First-principles data

1. zincblende GaN (space group F4̄3m): HSE06@PBE calculated E_gap 2.7 eV [measured: band gap 3.28 eV (zincblende)]
2. Fe4MnPtPd2 (space group Pmmm), 1 + 1 superlattice: revPBE calculated E_gap 0.0 eV
3. ordered WS₁.₅Se₀.₅ (space group P3m1): PBE+D3(BJ) lattice parameter a 3.184 Å, c 12.29 Å, ρ 8.352 g/cm3, nearest-neighbor distance averaged over all atoms 2.430 Å, average distance from W to its 6 nearest neighbors 2.440 Å
4. Bi2Se2Te, sheet, two layers, turned 180°, Se over Se: PBE+D3(BJ) CBM depth below vacuum 4.7 eV
5. PdBrCl (space group P3m1), (3+3) SL: rev-vdW-DF2 ρ 5.459 g/cm3, nearest-neighbor distance averaged over all atoms 2.579 Å, lattice parameter a 3.760 Å, c 16.53 Å, average distance from Br to its 3 nearest neighbors 2.644 Å, average distance from Cl to its 3 nearest neighbors 2.530 Å
6. WZ AlAs: GLLB-SC hole effective mass (harmonic mean over directions) 0.319 m_0
7. AlCuAg₂ (space group P4/mmm): PET-OMAD-S (machine-learned potential) c44 57.86 GPa, highest Gamma-point phonon wavenumber of the calculated cell 255.3 1/cm, Poisson's ratio νH in the Hill approximation 0.364, longitudinal wave velocity of the polycrystalline aggregate 4.415 km/s, isotropic aggregate VS 2.043 km/s, Debye characteristic temperature from elastic data 278.8 K
8. anatase HfO₂ (space group I4₁/amd): DFT (PBE) (remark: doubtful) c 10.58 Å